compound	symmetry	case	theory	remark	result
interstitial oxygen in amorphous gallium zinc oxide (Ga:Zn = 5:1)	-	at a site where it rests at charge 0 as a peroxide ion, with O bonded to Ga at 1.92 Å, Ga at 2.02 Å, and O bonded to Zn at 1.99 Å, Ga at 2.05 Å	DFT (r2SCAN)	a learned potential made the glass; not checked against measurements, and a related check on crystals missed; one site in one model	transition level above valence band (0/-2) 0.60 eV
rhombohedral YOF	-	bismuth substituting for yttrium	DD-RSH-CAM	spin-orbit coupling matters here, and is left out; a charge may not be stable; the carriers may be the host's own; the host's gap may be too wide	transition level above valence band (+2/+1) 2.41 eV; transition level below conduction band (+2/+1) 6.11 eV
rhombohedral AlLaO3	-	magnesium substituting for aluminum	DD-RSH-CAM	r2SCAN misplaces the host's 4f levels; a lower state may be missing; the host's gap may be too wide; this method missed its lab check	transition level above valence band (+1/-1) 1.12 eV; transition level below conduction band (+1/-1) 5.29 eV
Si2N2O	Cmc21	Sc on Si's site, in its lowest form at each charge	hybrid DFT (HSE06)	not checked against measurements	transition level above valence band (+1/0) 0.08 eV; pressure coefficient of the transition level's height above the valence band (+1/0) 15 meV/GPa; pressure coefficient of the transition level's depth below the conduction band (+1/0) 43 meV/GPa
alpha-Al2O3	R-3c, No. 167	defect pair of a native oxygen interstitial and lanthanum substituting for aluminum, in its lowest form at each charge	DFT (r2SCAN)	not checked against measurements	transition level above valence band (+1/0) 0.78 eV; pressure coefficient of the transition level's height above the valence band (+1/0) -2 meV/GPa; pressure coefficient of the transition level's depth below the conduction band (+1/0) 51 meV/GPa
HfZrO4	Pc	F on O's site next to Sr on Hf's site, an ordered alloy, in its lowest form at each charge	DFT (r2SCAN)	one charge would lose its carrier to a band; not checked against measurements	transition level above valence band (-1/-3) 4.61 eV; pressure coefficient of the transition level's height above the valence band (-1/-3) 9 meV/GPa; pressure coefficient of the transition level's depth below the conduction band (-1/-3) 4 meV/GPa
Al3YN4	Cm, No. 8	palladium substituting for yttrium, an ordered alloy	DD-RSH-CAM	less sure for a partly filled d or f shell	transition level above valence band (-1/-2) 3.40 eV; transition level below conduction band (-1/-2) 0.86 eV
ordered Mg0.5Zn0.5O	Pmc2_1, No. 26	carbon substituting for oxygen, an ordered alloy, on the 2a site with 2 Mg + 2 Zn neighbours at a mean 1.98 Å	r2SCAN with HSE06 band edges	an unsure finite-size correction; the host's gap may be too narrow	transition level above valence band (+6/+4) 0.33 eV; transition level below conduction band (+6/+4) 3.53 eV
Si	-	defect pair of a substitutional antimony impurity and a substitutional arsenic impurity, net spin 0 μB at charge +2 and 1 μB at charge +1	DD-r2SCAN	the pair isn't bound at some charges	transition level above valence band (+2/+1) 0.71 eV; transition level below conduction band (+2/+1) 0.44 eV
ZnO	-	defect pair of the zinc vacancy and fluorine substituting for oxygen, net spin 2 μB at charge +1 and 1 μB at charge 0	HISS	this method missed its lab check	transition level above valence band (+1/0) 0.90 eV; transition level below conduction band (+1/0) 2.56 eV
low quartz (SiO2)	-	gold substituting for silicon, in its lowest form at each charge	hybrid DFT (HSE06)	not checked against measurements	transition level above valence band (0/-1) 2.13 eV
C	Fd-3m, No. 227	substitutional cobalt impurity, net spin 2 μB at charge -1 and 3 μB at charge -2	DD-r2SCAN	-	transition level above valence band (-1/-2) 4.60 eV; transition level below conduction band (-1/-2) 0.98 eV
adjacent Nb_Mo–C_S complex in free-standing monolayer 2H-MoS2	-	-	hybrid DFT (HSE06)	a charge is only barely stable; such values missed their lab check	transition level above valence band (+1/0) 0.07 eV; transition level below conduction band (+1/0) 2.15 eV; transition level relative to the vacuum level (+1/0) -6.30 eV
rhombohedral Bi2Te3	-	interstitial fluorine	hybrid DFT (HSE06)	a lower state may be missing; spin-orbit coupling matters here, and is left out; this method missed its lab check	transition level above valence band (+1/-1) 0.32 eV
4H-SiC	-	defect pair of the carbon vacancy and phosphorus substituting for silicon, on the quasi-cubic site of C and the quasi-cubic site of Si, net spin 1 μB at charge +2 and 0 μB at charge +1, in a metastable form at charge +1	HISS	this method missed its lab check	transition level above valence band (+2/+1) 1.28 eV; transition level below conduction band (+2/+1) 2.40 eV
Si2CN4	Aea2	interstitial Ni	G0W0@r2SCAN + r2SCAN relaxation energies	a lower state may be missing; less sure for a partly filled d or f shell; a charge may not be stable; the host's gap may be too narrow; not converged with the cell's size; not checked against measurements	transition level above valence band (0/-1) 4.60 eV; transition level above valence band (-1/-2) 4.75 eV